Simulation summary

RPBE run on tetragonal Ni2NdGe2 in No. 139, (1 0 3) facet (remark: on (103), C next to Ni, O to Ge and Nd) finished: RPBE energy of CO2 fragments coadsorbed on neighboring sites = -1.33 eV
RPBE run on trigonal PtSeS in No. 156, (11-20) facet (remark: on (11−20), C next to Pt, O to S) finished: RPBE energy of CO2 fragments coadsorbed on neighboring sites = 0.83 eV
RPBE run on cubic ordered In0.75Al0.25Sb in No. 215, (1 0 0) facet (remark: on (100), C nearest to In, O to Al and Sb) finished: RPBE energy of CO2 fragments coadsorbed on neighboring sites = 0.80 eV
RPBE run on tetragonal NiCoTi2 in No. 123, (1 1 0) facet (remark: on (110), C next to Co, O to Co and Ti) finished: RPBE energy of CO2 fragments coadsorbed on neighboring sites = -3.08 eV
RPBE run on TaAs in I41md, (103) surface (remark: on the As side of (103), next to Ta) finished: RPBE energy of CO2 fragments coadsorbed on neighboring sites = -0.73 eV
RPBE run on NdCo2Ge2 in I4/mmm, (001) surface (remark: on the Nd side of (001), next to Ge and Nd) finished: RPBE energy of CO2 fragments coadsorbed on neighboring sites = -0.97 eV
RPBE run on tetragonal Ni4Co5 in No. 139, (3 0 1) facet (remark: on (301), C next to Ni, O to Co and Ni) finished: RPBE energy of CO2 fragments coadsorbed on neighboring sites = -0.56 eV